First-principles data

* Cu$_{2}$PdO$_{3}$ (copper palladium oxide) in Cccm: r2SCAN+U+rVV10 ρ$_{calc}$ 6.95 g/cm^3, energy relative to competing phases 0 meV/atom
* As$_{2}$MnO$_{6}$ in P$\bar{3}$1m: r2SCAN ρ$_{calc}$ 5.32 g/cm^3, energy relative to competing phases -15 meV/atom, cohesive energy (E$_{coh}$) 4.42 eV/atom
* BiCoO$_{6}$SbSr in Pc: r2SCAN+U ρ$_{calc}$ 7.39 g/cm^3
* MgAl$_{2}$O$_{4}$ (magnesium aluminate) in Cmcm: r2SCAN ρ$_{calc}$ 3.96 g/cm^3, energy relative to competing phases 97 meV/atom, cohesive energy (E$_{coh}$) 6.05 eV/atom; vs measured: MgAl2O4 (Fd-3m): cohesive energy 6.101 eV per atom; MgAl2O4 (spinel, Fd-3m): density 3.6 g/cm³ (296 K)
* As$_{4}$BaHg$_{2}$Mn$_{4}$Sr$_{2}$ in I4/mmm: r2SCAN ρ$_{calc}$ 6.45 g/cm^3, energy relative to competing phases 33 meV/atom, cohesive energy (E$_{coh}$) 3.22 eV/atom, D(E$_{F}$) 0.29 per eV per atom
* La-Pd-Bi compound LaPdBi in F$\bar{4}$3m: r2SCAN ρ$_{calc}$ 9.09 g/cm^3, cohesive energy (E$_{coh}$) 4.54 eV/atom
* SrYGaTe$_{4}$ (strontium yttrium gallium telluride) in Pnma: r2SCAN ρ$_{calc}$ 4.92 g/cm^3, energy relative to competing phases 65 meV/atom, cohesive energy (E$_{coh}$) 3.83 eV/atom
* TiO$_{2}$ (titanium dioxide) in C2/c: r2SCAN ρ$_{calc}$ 2.74 g/cm^3, energy relative to competing phases 128 meV/atom, cohesive energy (E$_{coh}$) 6.65 eV/atom; vs measured: TiO2 (phase not stated): cohesive energy 6.47 eV per atom; TiO2 (rutile, P42/mnm): density 4.23 g/cm³ (natural mineral)
* Ti2MnC2H in P4/nmm: r2SCAN ρ$_{calc}$ 4.95 g/cm^3, energy relative to competing phases 41 meV/atom, cohesive energy (E$_{coh}$) 5.69 eV/atom, D(E$_{F}$) 0.17 per eV per atom
* ordered Sc$_{0.5}$In$_{0.5}$N in P$\bar{4}$m2: r2SCAN ρ$_{calc}$ 5.20 g/cm^3, energy relative to competing phases 180 meV/atom, cohesive energy (E$_{coh}$) 4.96 eV/atom
* Nb-Cr-Pt compound NbCrPt$_{5}$ in P6/mmm: r2SCAN ρ$_{calc}$ 16.45 g/cm^3, energy relative to competing phases 297 meV/atom, cohesive energy (E$_{coh}$) 5.77 eV/atom, D(E$_{F}$) 0.50 per eV per atom
* PbMgCd4O2(OH)6F4 in Pm: r2SCAN+rVV10 ρ$_{calc}$ 5.73 g/cm^3, energy relative to competing phases 20 meV/atom, cohesive energy (E$_{coh}$) 3.78 eV/atom
* Rh2Se3 in R-3c: r2SCAN+rVV10 ρ$_{calc}$ 7.83 g/cm^3, energy relative to competing phases 14 meV/atom, cohesive energy (E$_{coh}$) 4.46 eV/atom, D(E$_{F}$) 0.06 per eV per atom
* ScAs3Se6 in C2/m: r2SCAN+rVV10 ρ$_{calc}$ 5.19 g/cm^3, energy relative to competing phases 58 meV/atom, cohesive energy (E$_{coh}$) 3.50 eV/atom
* MoO (molybdenum monoxide) in I4$_{1}$/amd: r2SCAN ρ$_{calc}$ 7.65 g/cm^3, energy relative to competing phases 96 meV/atom, cohesive energy (E$_{coh}$) 5.72 eV/atom, D(E$_{F}$) 0.25 per eV per atom
* Zr11VO24 in P1: r2SCAN+U ρ$_{calc}$ 5.67 g/cm^3, energy relative to competing phases 21 meV/atom